According to r2SCAN meta-GGA, Hf4C3Se [Cmmm] has a ρ of 12.16 g/cc, a mean nearest-neighbour distance of 2.338 Å, a unit-cell parameter a of 6.935 Å, a b lattice parameter of 9.682 Å, a cell parameter along the c axis of 3.372 Å and an average distance from the Se site to its 6 nearest neighbors of 2.589 Å.

According to DFT (PBEsol), CdPb2SnS4 [C2/m] has a ρ of 6.789 g/cc, a mean nearest-neighbour distance of 2.797 Å, a unit-cell parameter a of 13.48 Å, a b lattice parameter of 4.053 Å, a cell parameter along the c axis of 7.028 Å and an angle between the a and c axes of the conventional cell of 99.70 °.

At the r2SCAN meta-GGA level, ZrW2C2 [Immm] shows a ρ of 11.96 g/cc, a mean nearest-neighbour distance of 2.146 Å, a unit-cell parameter a of 3.138 Å, a b lattice parameter of 4.167 Å, a cell parameter along the c axis of 10.25 Å and an average distance from the W site to its 4 nearest neighbors of 2.119 Å.

According to r²SCAN+rVV10, Bi4Se4TeS [C2/m] has a ρ of 7.352 g/cc, a mean nearest-neighbour distance of 2.900 Å, a unit-cell parameter a of 19.85 Å, a b lattice parameter of 4.172 Å, a cell parameter along the c axis of 7.209 Å and an angle between the a and c axes of the conventional cell of 97.10 °.

At the r2SCAN meta-GGA level, CaHgGe [P6_3/mmc] shows a ρ of 7.100 g/cc, a mean nearest-neighbour distance of 2.854 Å, a unit-cell parameter a of 4.531 Å, a cell parameter along the c axis of 8.243 Å and an average distance from the Hg site to its 3 nearest neighbors of 2.616 Å.

According to HSE06 hybrid DFT, La2ScGaO6 [C2/m] has a ρ of 6.506 g/cc, a mean nearest-neighbour distance of 2.070 Å, a unit-cell parameter a of 9.689 Å, a b lattice parameter of 5.579 Å, a cell parameter along the c axis of 5.625 Å and an angle between the a and c axes of the conventional cell of 124.9 °.

At the r2SCAN meta-GGA level, TaNi [Pm-3m] shows a ρ of 13.95 g/cc, a mean nearest-neighbour distance of 2.646 Å, a unit-cell parameter a of 3.056 Å and an average distance from the Ni site to its 8 nearest neighbors of 2.646 Å.

At the DFT (PBEsol) level, Sc4Mn4PbSi3 [I4mm] (AFM, alternating (101) planes) (remark: doubtful: the cells may differ in a second way, such as a distortion that only some of them made, so their differences needn't come from the stated change) shows a ρ of 5.869 g/cc and a mean nearest-neighbour distance of 2.431 Å.

According to HSE06 hybrid DFT, Ge2Bi2Se5 [Cm] has a ρ of 6.310 g/cc, a mean nearest-neighbour distance of 2.642 Å, a unit-cell parameter a of 12.95 Å, a b lattice parameter of 5.773 Å, a cell parameter along the c axis of 9.100 Å and an angle between the a and c axes of the conventional cell of 132.2 °.

According to rev-vdW-DF2, Zn2CrS4 [Ama2] has a ρ of 3.438 g/cc, a mean nearest-neighbour distance of 2.238 Å, a unit-cell parameter a of 7.809 Å, a b lattice parameter of 7.776 Å and a cell parameter along the c axis of 9.894 Å.

In experiments on SnPTe3 (phase not stated), the density is 6.18 g/cm³. At the r2SCAN meta-GGA level, SnPTe3 [Pm] (ordering with Pm symmetry, 50% of pairs unlike) shows a ρ of 5.621 g/cc and a mean nearest-neighbour distance of 2.756 Å.

Measurements on BeO (P63mc) find a density of 3 g/cm³ (fiber). According to DFT (PBEsol), rock-salt beryllia has a ρ of 3.494 g/cc, a mean nearest-neighbour distance of 1.811 Å, a unit-cell parameter a of 3.623 Å and a shortest Be nearest-neighbor distance of 1.811 Å.

At the DFT (PBEsol) level, Ta2Co8NiGa [P3m1] shows a ρ of 11.46 g/cc, a mean nearest-neighbour distance of 2.390 Å, a unit-cell parameter a of 4.644 Å, a cell parameter along the c axis of 7.464 Å and an average distance from the Ta site to its 16 nearest neighbors of 2.763 Å.

According to r2SCAN meta-GGA, Co3Si [Pmmn] has a ρ of 8.069 g/cc, a mean nearest-neighbour distance of 2.417 Å, a unit-cell parameter a of 4.006 Å, a b lattice parameter of 4.876 Å, a cell parameter along the c axis of 4.318 Å and a shortest Co nearest-neighbor distance of 2.416 Å.

According to DFT (PBEsol), CsRb3Cu2Sn2 [Pm] has a ρ of 4.087 g/cc, a mean nearest-neighbour distance of 3.071 Å, a unit-cell parameter a of 6.206 Å, a b lattice parameter of 6.720 Å, a cell parameter along the c axis of 7.969 Å and an angle between the a and c axes of the conventional cell of 112.8 °.

At the DFT (PBEsol) level, V2Cr3Fe [R-3m] shows a ρ of 7.337 g/cc, a mean nearest-neighbour distance of 2.441 Å, a unit-cell parameter a of 4.604 Å, a cell parameter along the c axis of 11.60 Å and an average distance from the V site to its 16 nearest neighbors of 2.756 Å.

According to r2SCAN meta-GGA, Ni5Sn [C2/m] (AFM, alternating (010) planes) has a ρ of 9.612 g/cc and a mean nearest-neighbour distance of 2.460 Å.

According to r2SCAN meta-GGA, VNi3 [P6_3/mmc] has a ρ of 8.674 g/cc, a mean nearest-neighbour distance of 2.464 Å, a unit-cell parameter a of 4.937 Å, a cell parameter along the c axis of 4.117 Å and an average distance from the Ni site to its 12 nearest neighbors of 2.486 Å.

According to r2SCAN meta-GGA, PbSn2ZnSe4 [P4mm] has a ρ of 6.520 g/cc, a mean nearest-neighbour distance of 2.747 Å, a unit-cell parameter a of 4.219 Å, a cell parameter along the c axis of 11.81 Å and an average distance from the Se site to its 6 nearest neighbors of 2.978 Å.

At the r2SCAN meta-GGA level, TaCr2Ga [P4/mmm] shows a ρ of 10.23 g/cc, a mean nearest-neighbour distance of 2.656 Å, a unit-cell parameter a of 4.243 Å, a cell parameter along the c axis of 3.197 Å and an average distance from the Cr site to its 14 nearest neighbors of 2.832 Å.

According to r2SCAN meta-GGA, Ru5Au [P4/mmm] has a ρ of 13.68 g/cc, a mean nearest-neighbour distance of 2.636 Å, a unit-cell parameter a of 2.705 Å, a cell parameter along the c axis of 11.65 Å and an average distance from the Ru site to its 12 nearest neighbors of 2.700 Å.

Experiment gives unstrained Mg2C (cubic, Fm-3m) a density of 2.503 g/cm³. According to HSE06 hybrid DFT, antifluorite dimagnesium carbide (-0.75% biaxial strain parallel to (001)) has a ρ of 2.579 g/cc, a mean nearest-neighbour distance of 2.332 Å, a shortest C–neighbor distance in the first coordination shell of 2.332 Å, a longest C bond length in the first coordination shell of 2.332 Å and a perpendicular strain ε_⊥ along the (001) normal of 0.006 %.

At the r2SCAN meta-GGA level, Hf4VCrN4 [Cm] shows a ρ of 11.79 g/cc, a mean nearest-neighbour distance of 2.072 Å, a unit-cell parameter a of 9.862 Å, a b lattice parameter of 4.535 Å, a cell parameter along the c axis of 6.113 Å and an angle between the a and c axes of the conventional cell of 115.9 °.

At the DFT (PBEsol) level, PrPd2In [Fm-3m] shows a ρ of 9.932 g/cc, a mean nearest-neighbour distance of 2.941 Å, a unit-cell parameter a of 6.792 Å and an average distance from the Pd site to its 8 nearest neighbors of 2.941 Å.